When [Hf(C6H5O)(OH)3(H2O)2] dissolved in water (distorted octahedral, singlet, ligand bound by 1 phenolic O; ligand, in any protonation state: phenolate) is calculated with B3LYP-D4/C-PCM with no outer waters, the bond length from Hf to the ligand's phenolic O is 2.051 Å, the shortest bond length from Hf to hydroxide is 2.016 Å, the longest bond length from Hf to hydroxide is 2.029 Å, the shortest bond length from Hf to water is 2.343 Å and the longest bond length from Hf to water is 2.354 Å.